{"formula": "Ta2O5 (tantalum(V) oxide)", "sg": "Cmmm", "case": "nitrogen atom occupying an oxygen lattice site (site 3 of 3), 1 out of 20", "xc": "DFT (PBE)", "substitution energy E_sub [eV]": 4.56}
{"formula": "YScF6", "sg": "Fm-3m", "case": "zirconium atom occupying an yttrium lattice site, 1 out of 4", "xc": "MACE-MPA-0 (machine-learned potential)", "substitution energy E_sub [eV]": 2.40}
{"formula": "GeSi7", "sg": "R3m", "case": "N substituting for Ge, 1 in 4", "xc": "SCAN", "remark": "doubtful: it includes the strain energy of another functional's geometry", "substitution energy E_sub [eV]": 1.45}
{"formula": "TaNbC2", "sg": "P-6m2", "case": "titanium atom occupying a niobium lattice site, 1 out of 8", "xc": "PET-OMat-S (machine-learned potential)", "substitution energy E_sub [eV]": -0.76}
{"formula": "GeSi2", "sg": "P1", "case": "boron atom occupying a silicon lattice site (site 2 of 8), 1 out of 16", "xc": "DFT (PBEsol)", "remark": "doubtful: it includes the strain energy of another functional's geometry", "substitution energy E_sub [eV]": 0.59}
{"formula": "SiGe", "sg": "R-3m", "case": "antimony atom occupying a germanium lattice site, 1 out of 14", "xc": "LAK", "remark": "doubtful: it includes the strain energy of another functional's geometry", "substitution energy E_sub [eV]": 1.30}
{"formula": "CdGa2", "sg": "P-3m1", "case": "aluminum atom occupying a gallium lattice site, 1 out of 18", "xc": "DFT (PBE)", "remark": "doubtful", "substitution energy E_sub [eV]": 0.16}
{"formula": "CdZn3O4", "sg": "P3m1", "case": "lithium atom occupying a zinc lattice site (site 2 of 3), 1 out of 12", "xc": "DFT (PBE)", "substitution energy E_sub [eV]": 0.34}
{"formula": "MgSiO3 (magnesium metasilicate)", "sg": "C2/m", "case": "aluminum atom occupying a magnesium lattice site, 1 out of 6", "xc": "DFT (PBE)", "substitution energy E_sub [eV]": 2.53}
{"formula": "NaScO2", "sg": "I4_1/amd", "case": "zirconium atom occupying a scandium lattice site, 1 out of 8", "xc": "DFT (r2SCAN)", "substitution energy E_sub [eV]": 1.77}
{"formula": "diamond (carbon)", "case": "substitutional phosphorus, 1 out of 54", "xc": "DFT (r2SCAN)", "remark": "doubtful: it includes the strain energy of another functional's geometry", "substitution energy E_sub [eV]": 6.57}
{"formula": "Ge3Si", "sg": "P3m1", "case": "arsenic atom occupying a silicon lattice site, 1 out of 9", "xc": "PET-OMat-S (machine-learned potential)", "substitution energy E_sub [eV]": 0.14}
{"formula": "Sc4AlN5", "sg": "R-3m", "case": "mercury atom occupying an aluminum lattice site, 1 out of 4", "xc": "SevenNet-0+D3(BJ) (machine-learned potential)", "substitution energy E_sub [eV]": 6.09}
{"formula": "TaWS2Se2", "sg": "P3m1", "case": "chlorine atom occupying a sulfur lattice site (next to 3 W), 1 out of 8", "xc": "rev-vdW-DF2", "substitution energy E_sub [eV]": 0.83}
{"formula": "1T-TaS2", "sg": "P-3m1", "case": "Se substituting for S, 1 in 18", "xc": "PET-MAD-S 1.6 (machine-learned potential)", "remark": "doubtful: it includes the strain energy of another functional's geometry", "substitution energy E_sub [eV]": 0.46}
{"formula": "GeSi15", "sg": "Amm2", "case": "boron atom occupying a silicon lattice site (site 10 of 11), 1 out of 30", "xc": "DFT-LDA", "remark": "doubtful: it includes the strain energy of another functional's geometry", "substitution energy E_sub [eV]": 0.80}
{"formula": "Pd2Se3S", "sg": "P2_1", "case": "iodine atom occupying a sulfur lattice site, 1 out of 4", "xc": "SCAN", "remark": "doubtful: it includes the strain energy of another functional's geometry", "substitution energy E_sub [eV]": 1.15}
{"formula": "1T-titanium(IV) selenide", "sg": "P-3m1", "case": "indium atom occupying a titanium lattice site, 1 out of 9", "xc": "optB88-vdW", "remark": "doubtful: it includes the strain energy of another functional's geometry", "substitution energy E_sub [eV]": 2.97}
{"formula": "BaSrTi2O6 (BST 50/50)", "sg": "P4mm", "case": "hafnium atom occupying a titanium lattice site (6-fold site), 1 out of 6", "xc": "AM05", "remark": "doubtful: it includes the strain energy of another functional's geometry", "substitution energy E_sub [eV]": -0.84}
{"formula": "ReRu3", "sg": "P6_3/mmc", "case": "cadmium atom occupying a rhenium lattice site, 1 out of 6", "xc": "MACE-MPA-0 (machine-learned potential)", "substitution energy E_sub [eV]": 2.04}
{"formula": "SnGe7", "sg": "R3m", "case": "gallium atom occupying a germanium lattice site (site 6 of 7), 1 out of 28", "xc": "DFT (r2SCAN)", "substitution energy E_sub [eV]": -0.09}
{"formula": "perovskite barium tin oxide", "case": "potassium atom occupying a barium lattice site, 1 out of 8", "xc": "DFT (PBE)", "substitution energy E_sub [eV]": 4.17}
{"formula": "Ga7As4Sb3", "sg": "R3", "case": "sulfur atom occupying an arsenic lattice site (site 2 of 2), 1 out of 8", "xc": "r2SCAN+rVV10", "remark": "doubtful", "substitution energy E_sub [eV]": 0.12}
{"formula": "Al4TeSeS2", "sg": "P3m1", "case": "tin atom occupying an aluminum lattice site (site 3 of 4), 1 out of 16", "xc": "MACE-MPA-0+D3(BJ) (machine-learned potential)", "substitution energy E_sub [eV]": 0.87}